{"formula": "ZrHfO4", "sg": "P-4m2", "case": "+2% biaxial strain in the (001) plane", "xc": "PBEsol", "cell length a [Å]": 3.641, "lattice parameter c [Å]": 5.115, "crystal density [g/cm3]": 8.174, "average nearest-neighbour interatomic distance [Å]": 2.086, "shortest O nearest-neighbour distance [Å]": 2.081, "longest O–X distance (X = first-shell neighbor) [Å]": 2.091}
{"formula": "Na2NiSi2O6", "sg": "Fdd2", "xc": "PBE+U", "cell length a [Å]": 7.174, "lattice parameter b [Å]": 22.19, "lattice parameter c [Å]": 7.310}
{"formula": "Pb3WO5BrCl", "sg": "Cmcm, orthorhombic", "case": "(010) in-plane biaxial strain of -3%", "xc": "r2SCAN", "cell length a [Å]": 5.481, "lattice parameter b [Å]": 13.92, "lattice parameter c [Å]": 10.86, "crystal density [g/cm3]": 8.024, "average nearest-neighbour interatomic distance [Å]": 2.228, "shortest Br nearest-neighbour distance [Å]": 3.065}
{"formula": "Cd3HgTe4", "sg": "P-43m, cubic", "case": "external pressure of 4 GPa", "xc": "PBEsol", "cell length a [Å]": 6.334, "crystal density [g/cm3]": 6.851, "average nearest-neighbour interatomic distance [Å]": 2.741, "shortest Hg nearest-neighbour distance [Å]": 2.754, "longest Hg–X distance (X = first-shell neighbor) [Å]": 2.754, "volume strain εV [%]": -7.540}